DFT results

1. MgSiPBi in I212121: AM05 formation enthalpy -0.04 eV per atom
2. YScSi in I4/mmm: TM (remark: doubtful: it includes the strain energy of another functional's geometry) formation enthalpy -0.74 eV per atom
3. Ag₂MgGeS₂Te₂ in Fmm2: BEEF-vdW formation enthalpy -0.38 eV per atom
4. HfTe₂ in I4/mmm: rVV10 formation enthalpy -0.15 eV per atom
5. ordered W₀.₅Mo₀.₅Rh in P4/mmm: DFT (r2SCAN) formation enthalpy -0.17 eV per atom
6. BaNi2Si2N in I4/mmm: DFT (r2SCAN) formation enthalpy -0.74 eV per atom
7. ordered Mg₀.₅Zn₀.₅CuGa in P3̄m1: PET-MAD-S 1.6 (machine-learned potential) formation enthalpy -0.09 eV per atom
8. BaBiPO₆ in P312: r2SCAN+D3(BJ)-ATM formation enthalpy -1.95 eV per atom
9. ordered Ca₂NCl₀.₅I₀.₅ in R3̄m: hybrid DFT (HSE06) formation enthalpy -1.43 eV per atom
10. CsAuZnSe₂ in Cmme: DFT (PBEsol) formation enthalpy -0.72 eV per atom
11. TaPtGe in P2₁/m: vdW-DF-cx formation enthalpy -0.36 eV per atom
12. ordered BaMgSe₀.₅S₁.₅ in Pmm2: MS1 formation enthalpy -1.89 eV per atom
13. In₄Al₃N₂Sb₅ in R3m: vdW-DF-cx (remark: doubtful: it includes the strain energy of another functional's geometry) formation enthalpy 0.10 eV per atom
14. Hf₂TiS₃Se₃ in R3: DFT (LDA) formation enthalpy -1.44 eV per atom
15. La₂Ni₃Ge in R3̄m: vdW-DF-cx (remark: doubtful: it includes the strain energy of another functional's geometry) formation enthalpy -0.46 eV per atom
16. InSnBi in F4̄3m: MS-B86bl formation enthalpy 0.08 eV per atom
17. AsPTe₃ in P2/m: HSE06+D3(BJ) formation enthalpy 0.10 eV per atom
18. Ca₂HfNbN₄ in P2/m: DFT (PBEsol) formation enthalpy -1.52 eV per atom
19. Mg3Pt2Au in P4/mmm: revTPSS (remark: doubtful: it includes the strain energy of another functional's geometry) formation enthalpy -0.69 eV per atom
20. YAsO3 in R3m: SCAN formation enthalpy -2.67 eV per atom
21. ordered Mg₀.₃₇₅Hg₀.₆₂₅S₀.₇₅Se₀.₂₅ in P3m1: SG4 formation enthalpy -0.55 eV per atom
22. IrInS in Pmn2₁: DFT (PBEsol) formation enthalpy -0.34 eV per atom
23. Cs₅CuSbAs in R3m: hybrid DFT (HSE06) formation enthalpy -0.38 eV per atom
24. ordered AlP₀.₂Sb₀.₈ in Imm2: PBEsol+D3(BJ) (remark: doubtful: it includes the strain energy of another functional's geometry) formation enthalpy -0.09 eV per atom
25. ordered Hf₀.₅Zr₀.₅In₀.₅Al₀.₅ in P4mm: TM formation enthalpy -0.39 eV per atom
26. Sc₄Zr₂ZnGaC₂ in I4/mmm: hybrid DFT (HSE06) formation enthalpy -0.68 eV per atom
27. CsSnTe₃ in P1̄: rev-vdW-DF2 (remark: doubtful: it includes the strain energy of another functional's geometry) formation enthalpy -0.47 eV per atom
28. ordered Zn₀.₂₅Cd₀.₇₅S₀.₂₅Te₀.₇₅ in R3m: hybrid DFT (HSE06) formation enthalpy -0.61 eV per atom
29. LaTiO in P4/nmm: LAK formation enthalpy -2.00 eV per atom
30. WGeSi in P-62m: DFT (PBEsol) formation enthalpy 0.26 eV per atom
31. ordered BeTe₀.₂₅S₀.₇₅ in Pm: optB86b-vdW (remark: doubtful: it includes the strain energy of another functional's geometry) formation enthalpy -0.86 eV per atom
32. ordered Mg₀.₂₅Cd₀.₇₅S₀.₅Se₀.₅ in R3m: DFT (PBEsol) formation enthalpy -0.72 eV per atom